DFT results

1. rhombohedral NbTi4N5 [R-3m], ε_[0001] = +1.5%, uniaxial: LDA mean transverse strain ε_trans -0.431 %
2. Mg3Zn3S5Se [P3m1], -0.75% uniaxial strain along [11-20]: r²SCAN mean transverse strain ε_trans 0.229 %
3. tetragonal ordered InSb0.5As0.5 [P-4m2], ε_[001] = +1.5%, uniaxial: PBE mean transverse strain ε_trans -0.501 %
4. trigonal WSiC2 [P3m1], ε_[11-20] = -0.5%, uniaxial: PBEsol mean transverse strain ε_trans 0.113 %
5. Mg2CdPI2Cl [P4/mmm], -1% uniaxial strain along [001]: PBE mean transverse strain ε_trans 0.198 %
6. trigonal AlGaNP [P3m1], ε_[11-20] = -1.2%, uniaxial: PBEsol mean transverse strain ε_trans 0.380 %
7. MgZnO2 [P3m1], +0.8% uniaxial strain along [0001]: PBE mean transverse strain ε_trans -0.239 %
8. Zn4Ga2O7 [P63/mmc], +0.75% uniaxial strain along [11-20]: PBEsol mean transverse strain ε_trans -0.285 %
9. NiAs-type NiTe [P63/mmc], -2% uniaxial strain along [0001]: PBEsol mean transverse strain ε_trans 0.591 %
10. VHfTaC3 [P-3m1], +1.6% uniaxial strain along [0001]: PBE mean transverse strain ε_trans -0.382 %
11. hexagonal CeLaBr6 [P-6], ε_[0001] = +1.5%, uniaxial: PBE mean transverse strain ε_trans -0.843 %
12. tetragonal ordered PbSe0.5Te0.5 [P4mm], ε_[001] = +0.5%, uniaxial: r²SCAN mean transverse strain ε_trans -0.055 %